Simulation summary

Calculations on substitutional K on the Ba site (K_Ba) (10-fold site) in Ba3O5V in I4/mcm (1 in 12) with r2SCAN yield a total spin magnetic moment of the cell of 3 μ_B and a largest local magnetic moment (spin contribution) of 0.716 μ_B.
Calculations on the (110) surface of NbPdZn2 in P4/mmm (4.1 Å film) with PET-MAD-S 1.6 (machine-learned potential) yield a specific surface energy of 1.66 J m⁻².
With PBEsol, we obtain for substitutional Cu on the Pd site (Cu_Pd) in Co3NiPd2Pt2 in P-4m2 (1 in 8) a density of states within about 0.4 eV of the Fermi energy of 1.263 states/eV per atom, a spin polarisation of the electronic states near the Fermi level of -58.42 %, a total spin magnetic moment of the cell of 30.25 μ_B and a largest local magnetic moment (spin contribution) of 1.890 μ_B.
With PBEsol, we obtain for substitutional Cl on the N site (Cl_N) in C5N3Zr8 in R-3m (1 in 6) a substitutional energy of 2.90 eV.